First-principles data

SrTaNO₂ (space group #46) was studied in DFT-HSE06, where its median of the optical transition energies equals 7.273 eV.

The (100) surface of InCrO3 (space group Pnma) (5.4 Å film) was studied in DFT-r2SCAN (remark: not the ground state), where its electron affinity (EA) equals 4.74 eV.

Within r²SCAN+rVV10, Be6NiZn (space group R-3m) is found to have a ΔHf of -0.08 eV atom⁻¹.

Within DFT-HSE06, K substituting for Ca in CaAl2O4 (space group P21/m) (1 in 4) (remark: doubtful: the k-mesh, or the interpolation on it, may be too coarse) is found to have a calculated largest gap near EF of 6.427 eV.

the Sc₅In₂Al(100) surface (space group #139) (11.1 Å film) was studied in DFT-r2SCAN, where its WF equals 3.57 eV.

Within DFT-r2SCAN, W substituting for Sc in Sc4IrZn3 (space group P4/mmm) (1 in 16) is found to have an energy of substitution of 2.38 eV.

Within DFT-HSE06, Cs₂Rb₂K₄PdPt₃Te₈ (space group #1) is found to have a volume per atom of 35.4 Å³ per atom.

Within rev-vdW-DF2, substitutional Nb on the Ta site in HfTaSnSe₆ (space group #156) (1 in 4) is found to have an electronic density of states near the Fermi level (within about 0.4 eV) of 0.281 states/eV per atom.

Within r²SCAN+rVV10+SOC, substitutional Bi on the Cu site in Pt₇Cu (space group #225) (1 in 4) (remark: doubtful: it includes the strain energy of another functional's geometry) is found to have an energy of substitution of 0.79 eV.

Within BEEF-vdW, a neutral Sn-on-Pd antisite in PdCuSn₄ (space group #69) (24-atom cell) (remark: doubtful) is found to have an electronic density of states near the Fermi level (within about 0.4 eV) of 0.417 states/eV per atom.

As substituting for S (site 7 of 7) in Ta2W2S7Se (space group Cm) (1 in 21) was studied in rVV10, where its electronic density of states near the Fermi level (within about 0.4 eV) equals 0.384 states/eV per atom.

Within BLYP+D3(BJ), substitutional Br on the S site in AgCuS (space group #63) (1 in 8) (remark: doubtful: it includes the strain energy of another functional's geometry) is found to have an energy of substitution of 1.44 eV.

Substitutional Ga on the Mg site (site 2 of 5) in Mg₁₄InSn (space group #123) (1 in 28) was studied in DFT-r2SCAN, where its energy of substitution equals -0.30 eV.

the ordered YAs₀.₂Sb₀.₈(100) surface (space group #139) (8.6 Å film) was studied in HSE12 (remark: doubtful: it includes the strain energy of another functional's geometry), where its surface formation energy equals 1.13 J/m².

Within vdW-DF-C09, the BaOsFeO₆(11-20) surface (space group #149) (7.6 Å film) is found to have an electronic density of states near the Fermi level (within about 0.2 eV) of 0.409 states/eV per atom, a spin polarisation in the vicinity of the Fermi level of 9.75 % and a largest atomic spin magnetic moment of 3.829 μ_B.

Within DFT-HSE06, a (11-20) slab of PdSe₂ (about 8 Å thick, with Mo for the outermost Pd) is found to have an electronic density of states near the Fermi level (within about 0.2 eV) of 0.440 states/eV per atom.